Rh3Pd (P4/mmm), Ru substituting for Rh (next to 12 Rh), 1 in 24 / r2SCAN+SOC (remark: doubtful: it includes the strain energy of another functional's geometry) / ΔE$_{sub}$: -0.12 eV